| Formula | Space group | Theory | Remark | Result |
|---|---|---|---|---|
| Ag3VTe4 | P-43m | r²SCAN and r²SCAN+rVV10 | signs depend on the cell's orientation | linear electro-optic coefficient r41 -0.36 pm/V |
| MgGa2Te2Se2 | C2, #5 | r²SCAN and r²SCAN+rVV10 | signs depend on the cell's orientation | linear electro-optic coefficient r63 0.61 pm/V; linear electro-optic coefficient r22 0.11 pm/V |
| Al2Se2S | Imm2, #44 | r²SCAN and r²SCAN+rVV10 | signs depend on the cell's orientation | linear electro-optic coefficient r51 2.30 pm/V; linear electro-optic coefficient r23 -1.56 pm/V; linear electro-optic coefficient r42 -1.50 pm/V; linear electro-optic coefficient r13 1.05 pm/V; linear electro-optic coefficient r33 0.30 pm/V |
| LaScGe2O7 | C2, #5 | r²SCAN | signs depend on the cell's orientation | linear electro-optic coefficient r32 -1.40 pm/V; linear electro-optic coefficient r43 -1.09 pm/V; linear electro-optic coefficient r61 0.75 pm/V; linear electro-optic coefficient r52 0.70 pm/V; linear electro-optic coefficient r12 -0.63 pm/V; linear electro-optic coefficient r41 0.59 pm/V |
| Nd3GaO6 | Cmc21 | r²SCAN | signs depend on the cell's orientation | linear electro-optic coefficient r33 2.00 pm/V; linear electro-optic coefficient r51 -1.33 pm/V; linear electro-optic coefficient r23 -1.32 pm/V; linear electro-optic coefficient r13 -1.22 pm/V; linear electro-optic coefficient r42 -0.91 pm/V |
| KAg2SbS4 | I-42m, #121 | r²SCAN and r²SCAN+rVV10 | signs depend on the cell's orientation | linear electro-optic coefficient r41 5.83 pm/V; linear electro-optic coefficient r63 4.10 pm/V |
| Ag2InBSe4 | I-4, #82 | r²SCAN | signs depend on the cell's orientation | linear electro-optic coefficient r51 3.94 pm/V; linear electro-optic coefficient r41 3.53 pm/V; linear electro-optic coefficient r13 3.49 pm/V; linear electro-optic coefficient r63 2.50 pm/V |
| Zr2RuPdSb2 | I-42d, #122 | r²SCAN | signs depend on the cell's orientation | linear electro-optic coefficient r63 0.90 pm/V; linear electro-optic coefficient r41 0.49 pm/V |
| Ba2SiSe5 | Cm | r²SCAN and r²SCAN+rVV10 | signs depend on the cell's orientation | linear electro-optic coefficient r53 -1.98 pm/V; linear electro-optic coefficient r51 1.14 pm/V; linear electro-optic coefficient r31 -0.85 pm/V; linear electro-optic coefficient r23 -0.76 pm/V |
| Ca2Ga2SiO6(OH)2 | I-42m, #121 | r²SCAN | signs depend on the cell's orientation | linear electro-optic coefficient r63 1.12 pm/V; linear electro-optic coefficient r41 0.80 pm/V |
| Li2TeO4 | P4122 | r²SCAN | signs depend on the cell's orientation | linear electro-optic coefficient r41 -0.04 pm/V |
| PbReO4Cl | Pmn21 | r²SCAN | signs depend on the cell's orientation | linear electro-optic coefficient r51 10.1 pm/V; linear electro-optic coefficient r33 6.55 pm/V; linear electro-optic coefficient r42 2.68 pm/V; linear electro-optic coefficient r23 2.37 pm/V; linear electro-optic coefficient r13 1.47 pm/V |
| In2AlAsSe3 | Cm, #8 | r²SCAN and r²SCAN+rVV10 | signs depend on the cell's orientation | linear electro-optic coefficient r33 -1.28 pm/V; linear electro-optic coefficient r13 1.23 pm/V; linear electro-optic coefficient r21 -0.95 pm/V; linear electro-optic coefficient r62 -0.04 pm/V |
| BiIn3S4 | Cc, #9 | r²SCAN and r²SCAN+rVV10 | signs depend on the cell's orientation | linear electro-optic coefficient r51 -4.08 pm/V; linear electro-optic coefficient r42 -1.67 pm/V; linear electro-optic coefficient r53 1.32 pm/V; linear electro-optic coefficient r31 0.55 pm/V |
| CuCd2GaTe4 | I-42m, #121 | r²SCAN and r²SCAN+rVV10 | signs depend on the cell's orientation | linear electro-optic coefficient r41 -5.98 pm/V; linear electro-optic coefficient r63 -5.43 pm/V |
| sulvanite-type copper tantalum sulfide | P-43m, #215 | r²SCAN | signs depend on the cell's orientation | linear electro-optic coefficient r41 0.67 pm/V |
| Pb3Zr2TiO9 | P3m1, #156 | r²SCAN | signs depend on the cell's orientation | linear electro-optic coefficient r33 -13.6 pm/V; linear electro-optic coefficient r51 -11.2 pm/V; linear electro-optic coefficient r22 7.46 pm/V; linear electro-optic coefficient r13 -5.04 pm/V |
| Lu5Y11O24 | P1 | r²SCAN | signs depend on the cell's orientation | linear electro-optic coefficient r11 -0.04 pm/V; linear electro-optic coefficient r13 -0.03 pm/V; linear electro-optic coefficient r43 -0.03 pm/V; linear electro-optic coefficient r42 -0.03 pm/V; linear electro-optic coefficient r12 0.02 pm/V; linear electro-optic coefficient r23 0.02 pm/V |
| Ag2SiSe3 | Cmc21 | r²SCAN and r²SCAN+rVV10 | signs depend on the cell's orientation | linear electro-optic coefficient r51 4.22 pm/V; linear electro-optic coefficient r13 3.55 pm/V; linear electro-optic coefficient r33 -3.22 pm/V; linear electro-optic coefficient r23 2.81 pm/V; linear electro-optic coefficient r42 2.07 pm/V |
| TiP2S6 | R3 | r²SCAN and r²SCAN+rVV10 | signs depend on the cell's orientation | linear electro-optic coefficient r22 -5.50 pm/V; linear electro-optic coefficient r41 0.69 pm/V; linear electro-optic coefficient r13 0.13 pm/V; linear electro-optic coefficient r33 -0.09 pm/V; linear electro-optic coefficient r11 -0.07 pm/V; linear electro-optic coefficient r51 0.03 pm/V |
| ordered Ga0.25Al0.75As | P-43m, #215 | r²SCAN | signs depend on the cell's orientation | linear electro-optic coefficient r41 -1.35 pm/V |
| LiAsSe2 | Cc, #9 | r²SCAN | signs depend on the cell's orientation | linear electro-optic coefficient r33 -17.6 pm/V; linear electro-optic coefficient r23 8.84 pm/V; linear electro-optic coefficient r31 8.31 pm/V; linear electro-optic coefficient r51 -7.65 pm/V; linear electro-optic coefficient r53 7.60 pm/V; linear electro-optic coefficient r13 -5.61 pm/V |
| HgBeTe2 | Pna2_1, #33 | r²SCAN and r²SCAN+rVV10 | signs depend on the cell's orientation | linear electro-optic coefficient r33 8.03 pm/V; linear electro-optic coefficient r23 -5.09 pm/V; linear electro-optic coefficient r51 -3.43 pm/V; linear electro-optic coefficient r42 -3.37 pm/V; linear electro-optic coefficient r13 -2.88 pm/V |
| Pb3GeO5 | P21 | r²SCAN | signs depend on the cell's orientation | linear electro-optic coefficient r61 1.07 pm/V; linear electro-optic coefficient r63 0.90 pm/V; linear electro-optic coefficient r32 -0.80 pm/V; linear electro-optic coefficient r43 -0.66 pm/V; linear electro-optic coefficient r22 -0.47 pm/V; linear electro-optic coefficient r52 -0.46 pm/V |
| LaGaSe2 | Cm, #8 | r²SCAN and r²SCAN+rVV10 | signs depend on the cell's orientation | linear electro-optic coefficient r62 -0.43 pm/V; linear electro-optic coefficient r42 -0.40 pm/V; linear electro-optic coefficient r53 -0.21 pm/V; linear electro-optic coefficient r51 -0.08 pm/V |
| Zn3GaRhO6 | R3m, #160 | r²SCAN | signs depend on the cell's orientation | linear electro-optic coefficient r51 -0.49 pm/V; linear electro-optic coefficient r13 -0.44 pm/V; linear electro-optic coefficient r33 -0.42 pm/V; linear electro-optic coefficient r22 -0.22 pm/V |
| BeSnAsP | Cc, #9 | r²SCAN | signs depend on the cell's orientation | linear electro-optic coefficient r23 1.35 pm/V; linear electro-optic coefficient r13 -1.25 pm/V; linear electro-optic coefficient r42 0.83 pm/V; linear electro-optic coefficient r51 -0.78 pm/V; linear electro-optic coefficient r53 0.18 pm/V; linear electro-optic coefficient r11 -0.10 pm/V |
| Li2SnTeO6 | Pnn2, #34 | r²SCAN | signs depend on the cell's orientation | linear electro-optic coefficient r13 0.75 pm/V; linear electro-optic coefficient r51 0.73 pm/V; linear electro-optic coefficient r42 -0.52 pm/V; linear electro-optic coefficient r23 -0.33 pm/V; linear electro-optic coefficient r33 0.18 pm/V |
| I-copper tungsten selenide | - | r²SCAN and r²SCAN+rVV10 | signs depend on the cell's orientation | linear electro-optic coefficient r41 -3.58 pm/V; linear electro-optic coefficient r63 -2.45 pm/V |
| Sr3La4O9 | Cc, #9 | r²SCAN | signs depend on the cell's orientation | linear electro-optic coefficient r42 0.26 pm/V; linear electro-optic coefficient r23 0.09 pm/V; linear electro-optic coefficient r53 -0.09 pm/V; linear electro-optic coefficient r51 -0.07 pm/V |
| YBiV2O8 | I-4m2, #119 | r²SCAN | signs depend on the cell's orientation | linear electro-optic coefficient r13 4.83 pm/V; linear electro-optic coefficient r51 0.82 pm/V |
| WSe2 | P-6m2 | r²SCAN and r²SCAN+rVV10 | signs depend on the cell's orientation | linear electro-optic coefficient r22 -0.15 pm/V |